- CCHCHCHCC on the (100) surface of rhodium: rev-vdW-DF2 total net Bader charge summed over the adsorbate atoms -0.84 e, change in work function due to adsorption of one adsorbate per 1.16 nm² -0.53 eV, top harmonic vibrational frequency of the adsorbed species 3074 1/cm
- Si$_{2}$H$_{6}$ adsorbed on the (111) surface of iridium precovered with 1.9 hfac per nm², 1.61 nm² cell, hfac: hexafluoroacetylacetonate: rev-vdW-DF2 (remark: an adsorbed state may be short-lived; only a state on top of the layer, and a chemisorbed one may have been missed; it may split as it lands) total net Bader charge summed over the adsorbate atoms 0.05 e, adsorption-induced work function shift Δφ 0.01 eV, top harmonic vibrational frequency of the adsorbed species 2171 1/cm
- CH$_{3}$CH$_{2}$I adsorbed on Ru(0001) precovered with 1.3 cod per nm², 1.59 nm² cell, cod: 1,5-cyclooctadiene: rev-vdW-DF2 total net Bader charge summed over the adsorbate atoms 0.02 e, adsorption-induced work function shift Δφ -0.30 eV, top harmonic vibrational frequency of the adsorbed species 3030 1/cm
- adsorbed BCl$_{3}$ on clean ZrN(100), not dissociated, surface concentration 0.73E14 cm-2: r2SCAN+rVV10 q$_{ads}$ (Bader, net) -0.12 e, ΔWF on adsorption 0.67 eV
- CH$_{2}$C(CH$_{2}$)NH$_{2}$ adsorbate on Al/Cu-terminated η2-CuAl(001) slab (axes b < c < a): rev-vdW-DF2 total net Bader charge summed over the adsorbate atoms -0.76 e, change in work function due to adsorption of one adsorbate per 1.23 nm² -0.51 eV, top harmonic vibrational frequency of the adsorbed species 3533 1/cm
- cyclo[CCHCHCHCH] adsorbed on Al-terminated RuAl(100) precovered with 3.7 I per nm², 1.07 nm² cell: rev-vdW-DF2 total net Bader charge summed over the adsorbate atoms -1.49 e, adsorption-induced work function shift Δφ 0.10 eV, top harmonic vibrational frequency of the adsorbed species 3114 1/cm
- CH3 adsorbed on Al/Sc-terminated Al3Sc(111) precovered with 5.2 I per nm², 1.16 nm² cell: rev-vdW-DF2 total net Bader charge summed over the adsorbate atoms -0.75 e, adsorption-induced work function shift Δφ 0.09 eV, top harmonic vibrational frequency of the adsorbed species 3007 1/cm
- MgCp2 adsorbed on bare monoclinic ZrO2(-111), not dissociated, surface concentration 0.75E14 cm-2: r2SCAN+rVV10 (remark: partly dissociated, with a bond stretched by over 18%) q$_{ads}$ (Bader, net) 0.33 e, change in vacuum level on adsorption -0.12 eV
- CO on Si-terminated MnP-type RhSi(011) (cell axes b < a < c) pre-covered with 3.8 Cl/nm², simulation cell of 1.58 nm² in the surface plane: rev-vdW-DF2 total net Bader charge summed over the adsorbate atoms -0.17 e, adsorption-induced work function shift Δφ 0.03 eV, top harmonic vibrational frequency of the adsorbed species 1907 1/cm
- SiH3(NMe2) adsorbed on bare tetragonal W2N(001), of the β-Mo2N type, not dissociated, surface concentration 0.68E14 cm-2: r2SCAN+rVV10 (remark: partly dissociated, with a bond stretched by over 18%; the surface is metastable, as it has a lower form; at best metastable, as a reacted form is lower in r2SCAN+rVV10) q$_{ads}$ (Bader, net) -0.50 e, ΔWF on adsorption -0.15 eV
- adsorbed SiH$_{3}$ on Si-terminated NiSi$_{2}$(111) carrying 15.6 pre-adsorbed Ni per nm², simulation cell of 1.15 nm² in the surface plane: rev-vdW-DF2 total net Bader charge summed over the adsorbate atoms 0.09 e, adsorption-induced work function shift Δφ -0.13 eV, top harmonic vibrational frequency of the adsorbed species 1586 1/cm
- cyclo[C(CH$_{3}$)CH$_{2}$CH$_{2}$CHCH](ads) on HfN(100), Hf/N-terminated: rev-vdW-DF2 total net Bader charge summed over the adsorbate atoms -0.71 e, change in work function due to adsorption of one adsorbate per 1.03 nm² -0.07 eV, top harmonic vibrational frequency of the adsorbed species 3048 1/cm